First-principles data

r²SCAN+rVV10 predicts that the polar Pca2₁ phase of Hf0.5Zr0.5O2 with 3.12 cat.% Al and 3.12 cat.% Ta (σ = 0, Hf15Zr15AlTaO64 SQS (one configuration), lowest path found for P reversal of 32 f.u., no constraint on the path) (remark: not checked against measurements) has a polarization switching barrier of 40.6 meV per formula unit.